InGaZnO₄ (amorphous, low density, 4.75 g/cm³), O atom (bonded to 2 In and 2 Zn; 2.64 Å from the defect) at an O vacancy holding one H (charge +1; as H on metal; the missing O was bonded to 3 In; nearest metals In at 1.9 Å, In at 2.1 Å, In at 2.1 Å, Zn at 3.2 Å and Zn at 3.4 Å)
functional: LAK on r2SCAN geometries
remark: such values missed their lab check; a learned potential made the glass
quadrupole coupling C_Q of ¹⁷O: -1.09 MHz

alpha-quartz SiO₂, Tc-on-Si substitution (Tc_Si), energetically preferred configuration in each charge state
functional: DD-r2SCAN
remark: not checked against measurements
relaxation volume (charge -1, Fermi level at the valence band top): 32.9 Å³
relaxation volume (charge -1, Fermi level at the conduction band bottom): 12.2 Å³